DFT results

unbroken Si–Si bond near the interface of SiO2 with relaxed Si0.5Ge0.5(001), 0.7 Å into the Si0.5Ge0.5 from interface 2, at a site bonded to 1 Ge + 1 O + 2 Si by r2SCAN (remark: one site in one model; shallow levels aren't counted) -> stable charge state across the Si0.5Ge0.5 band gap 0.00 e